First-principles data

r2SCAN+rVV10 shifted to the HSE06 gap run on indium(III) phosphide (InP) (#136) finished: n⊥c (λ = 589 nm) = 3.32, c-axis refractive index at 589 nm = 3.28; vs lab value: InP (F-43m): refractive index = 3.45 (at the band-gap energy), refractive index = 3.1 (approximate)
r2SCAN meta-GGA run on Be₂K₂O₉Si₃ (#14) finished: hydrostatic pressure coefficient of the energy gap = 61.3 meV/GPa, theoretical dE_g/d ln V = -4.79 eV, theoretical derivative of the smallest direct gap with respect to ln V = -4.63 eV, B = 78.2 GPa
r2SCAN meta-GGA run on BaPdAuSn2 (P4/nmm) finished: real part of the dielectric function at 633 nm = -9.9, imaginary part of the dielectric function at 633 nm = 15
r2SCAN meta-GGA run on InAl2Ge2 (P-3m1) finished: nearest-neighbour Al–Ge distance = 2.56 angstrom, nearest-neighbour In–Ge distance = 3.00 angstrom
r2SCAN meta-GGA run on molybdenum rhodium boride (MoRh₂B₄) (#71) finished: real part of the dielectric function at 633 nm = 4.8, imaginary part of the dielectric function at 633 nm = 26
r2SCAN meta-GGA run on magnesium nickel phosphide (MgNi₆P₄) (#187) finished: L* = 72, redness (a*) = 3, color parameter b* = 5, metric chroma C*ab = 6
r2SCAN+rVV10 run on silver tin telluride (Ag₂Sn₃Te₄) (#12) finished: hydrostatic pressure coefficient of the energy gap = -104 meV/GPa, theoretical dE_g/d ln V = 3.71 eV, theoretical derivative of the smallest direct gap with respect to ln V = 4.26 eV, B = 35.7 GPa
r2SCAN meta-GGA run on Mg3Pd2PtIn3 (P-62m) finished: absorptive part of the interband relative permittivity at 3 eV = 9.3, absorptive part of the interband relative permittivity at 5 eV = 6.4
r2SCAN+rVV10 run on C₁₂H₂₂N₂O₂S₂ (#2) finished: energy above the convex hull = 124 meV atom⁻¹, cohesive energy (E_coh) = 4.36 eV/atom, theoretical density = 1.44 g/cc
r2SCAN meta-GGA run on rubidium sodium rhenium oxide (RbNaRe₂O₈) (#12) finished: nearest-neighbour Re–O distance = 1.73 angstrom, nearest-neighbour Na–O distance = 2.48 angstrom, nearest-neighbour Rb–O distance = 2.81 angstrom
r2SCAN meta-GGA run on diiron silicide (Fe₂Si) (#123) finished: d ln μ/d ln V of the magnetic moment μ = 1.16, B = 230 GPa
r2SCAN meta-GGA run on barium chromium sulfide (BaCr₁₀S₁₆) (#2) finished: ⟨q_Bader⟩(Ba) = 1.62 e, ⟨q_Bader⟩(Cr) = 1.40 e, ⟨q_Bader⟩(S) = -0.97 e
r2SCAN+rVV10 run on Sr2GaBiP (P21/m) finished: ⟨q_Bader⟩(Sr) = 1.41 e, ⟨q_Bader⟩(Ga) = -0.14 e, ⟨q_Bader⟩(Bi) = -1.05 e, ⟨q_Bader⟩(P) = -1.63 e
r2SCAN+rVV10 run on C₈H₁₂I₂N₄Se₂ (#2) finished: valence-band separation Ev1 − Ev2 = 0.04 eV
r2SCAN meta-GGA run on Ba-Ga-Sn compound BaGaSn₃ (#107) finished: ΔEf = -0.38 eV/atom
r2SCAN meta-GGA run on calcium indium oxide (Ca₃InO) (#194) finished: G = 21.3 GPa, elastic modulus (E) = 55.0 GPa, Poisson's ratio (μ) = 0.29, theoretical density = 3.49 g/cc, B = 43.6 GPa, universal anisotropy = 2.4